First-principles data

Q: What does SevenNet-0 (machine-learned potential) give for HfVO$_4$ (I$\bar{4}$m2)?
A: The frequency of the lowest Γ-point optical mode (negative values denote imaginary frequencies) is -231.6 cm⁻¹.

Task: estimate the HSE06 hybrid DFT result for Ga$_5$PAs$_3$Sb (Imm2).
Answer: formation energy from the elements -0.4 eV per atom